Calculations on Co8Pt3(113) (No. 12) with DFT-r2SCAN yield a surface energy γ of 1.9 J m⁻².
Calculations on Y4Mg3Tl(10-10) (No. 166) with DFT-r2SCAN yield a surface energy γ of 1.1 J m⁻².
With DFT-r2SCAN, we obtain for KCoN(011) (No. 14) a surface energy γ of 0.4 J m⁻².
With r2SCAN+rVV10, we obtain for defect chalcopyrite HgGa2S4(100) (No. 82) a surface energy γ of 0.6 J m⁻².
Calculations on FeInF6(11-26) (No. 148) with r2SCAN+U yield a surface energy γ of 0.8 J m⁻².
Calculations on ordered Ge0.125Si0.875(111) (No. 215) with r2SCAN+rVV10 (remark: may be polar) yield a surface energy γ of 1.8 J m⁻².
Calculations on SbAs3Te6(001) (No. 11) with r2SCAN+rVV10 yield a surface energy γ of 0.2 J m⁻².
Calculations on Fe13Ga3(110) (No. 221) with DFT-r2SCAN yield a surface energy γ of 2.1 J m⁻².
Calculations on Na13Pb2(100) (No. 2) with DFT-r2SCAN yield a surface energy γ of 0.3 J m⁻².
With DFT-r2SCAN, we obtain for LuFeB4(041) (No. 55) a surface energy γ of 2.3 J m⁻².
With DFT-r2SCAN, we obtain for CdAlSbTe(11-20) (No. 160) a surface energy γ of 0.4 J m⁻².
With DFT-r2SCAN, we obtain for the (01-11) surface of Ir3Si2 (P-3m1) a surface energy γ of 2.1 J m⁻².
Calculations on Na3PdIn3O8(01-15) (No. 166) with DFT-r2SCAN (remark: may be polar) yield a surface energy γ of 1.0 J m⁻².
With r2SCAN+rVV10, we obtain for cubic CdSe(211) (No. 216) a surface energy γ of 0.6 J m⁻².
With DFT-r2SCAN, we obtain for MgZr4O9(311) (No. 12) a surface energy γ of 1.1 J m⁻².
With DFT-r2SCAN, we obtain for antiperovskite Sr3PN(211) (No. 221) (remark: perhaps lowered by a distortion) a surface energy γ of 0.7 J m⁻².